compound	symmetry	case	theory	remark	result
HfPtNi4	F-43m	Co substituting for Pt, 1 in 4	HISS	doubtful: the cells may be in different spin or electronic states, so their differences needn't come from the stated change	near-Fermi-level density of states (DOS, window half-width ≈ 0.4 eV) 0.276 states/eV per atom
Zn2PBr	I-42d, No. 122	-	HSE06	-	calculated maximum bandgap in the neighbourhood of the Fermi energy 2.844 eV; calculated energy of the lowest unoccupied state relative to the highest occupied state 2.844 eV
Ti4Cu2O	Fd-3m, No. 227	Cd substituting for Ti (6-fold site), substitution level 1/16	r2SCAN	-	near-Fermi-level density of states (DOS, window half-width ≈ 0.4 eV) 0.671 states/eV per atom; spin polarisation of the electronic states near the Fermi level -13.54 %; M_tot per cell 8.861 Bohr magnetons; maximum local spin moment 0.450 Bohr magnetons
RuAsTe	P21/c, No. 14	(001)-oriented surface, 8.8 Å slab	PBEsol	-	vacuum work function 4.59 eV
ZrTi2Sn2Se10	-	Pb substituting for Sn in a sheet, substitution level 1/6	PBEsol	-	vacuum work function 5.50 eV
Mg4Rh2Ag3	P-3m1	(0001) surface, 8.4 Å film	PBEsol	-	near-Fermi-level density of states (DOS, window half-width ≈ 0.2 eV) 0.372 states/eV per atom
9R-BaRuO3	-	Mg substituting for Ru (site 2 of 2), substitution level 1/6	r2SCAN	-	substitution energy -3.04 eV
Mg3Zn3Se5O	R32, No. 155	-	PBEsol	-	highest Γ-point phonon frequency of the simulation cell 569.8 cm⁻¹
Cs2LiFeCl6	Fm-3m, No. 225	(110)-oriented surface, 14.1 Å slab	MS-PBEl	not the ground state	maximum local spin moment 4.006 Bohr magnetons
Sr2Ir3AgSn4	P-4m2	-	BEEF-vdW	-	near-Fermi-level density of states (DOS, window half-width ≈ 0.4 eV) 0.611 states/eV per atom
Pt2NiCu5	Pbam, No. 55	neutral Ni on the Cu site (site 3 of 3), 32-atom supercell, referenced to the pure elements	HSE06	doubtful: it includes the strain energy of another functional's geometry	E_form 0.46 eV
Ta2W	P-3m1, No. 164	(11-20)-oriented surface, 9.1 Å slab	PBEsol	-	γ_surf 2.89 J m⁻²
MgLaYAl	-	(110) thin film, approx. thickness 8 Å, Ce instead of the outermost La	PBEsol	-	total magnetic moment per atom 0.24 μB/atom
ordered RbCl0.8I0.2	I4/mmm, No. 139	-	PET-OMat-S (machine-learned potential)	-	G_VRH 6.63 GPa; VRH Young's modulus 16.85 GPa; elastic constant C11 20.64 GPa; elastic constant C12 11.47 GPa; elastic constant C13 4.53 GPa; elastic constant C33 27.90 GPa
Rb2MnI6	Fm-3m, No. 225	-	WC	-	elastic constant C11 16.63 GPa; elastic constant C12 19.97 GPa; elastic constant C44 10.69 GPa; maximum local spin moment 3.232 Bohr magnetons
Ca3CuN2O	P4/mmm, No. 123	(110)-oriented surface, 7.4 Å slab	HISS	-	calculated band gap E_g 0.00 eV